Calculated properties

crystal	symmetry	system	functional	remark	result
Pd$_2$Si (palladium silicide)	P$\bar{6}$2m	Mn diffusing interstitially	r2SCAN meta-GGA	-	Bader atomic charge of manganese in the transition-state configuration 0.89 e; μ(Mn) at the transition state 4.14 Bohr magnetons; transition-state relaxation volume 30.0 Å³; d$_{min}$(Mn-Pd) at the TS 2.45 Å; d$_{min}$(Mn-Si) at the TS 2.57 Å
Mn atom inserted into amorphous HfSiO$_4$	-	defect charge +4, energetically preferred site of each cell, arithmetic mean over cells	r2SCAN meta-GGA	a learned potential made the glass; charge or spin leaves the guest in some cells	net atomic charge of Mn from Bader analysis 1.93 e; net spin magnetization 3 Bohr magnetons